Calculations on Ba₂BO₃Br (#164) with r2SCAN meta-GGA yield a largest ωLO among the polar modes of 1278 cm-1.
With r2SCAN and HSE06, we obtain for CuH₂Se₂O₆ (#14) a largest ωLO among the polar modes of 3160 cm-1.